Simulation summary

formula  space group  system  theory  formation energy E_f [eV]
Ca3Ag2Al9  C2/m  N_i× defect, 28-atom supercell, elemental reference states  r2SCAN meta-GGA  -1.09